a vacuum-separated HfO2 (101) slab containing 6 cation planes and constructed from the tetragonal structure (space group P42/nmc) (indexed on a 3.6 × 3.6 × 5.2 Å cell, bare, doped with 1 Al for Hf and 1 interstitial H per 45 Å² cell, dopants in the outermost cation layer) was studied in r2SCAN on r2SCAN+rVV10 geometries (remark: not checked against measurements; includes the doped film's leaving its phase), where its solution energy (taking up corundum and H2O and giving off monoclinic HfO2) equals -1.321 eV per Al and its change on doping in the vacuum-level step (face near the dopants minus far face) equals -2.78 eV.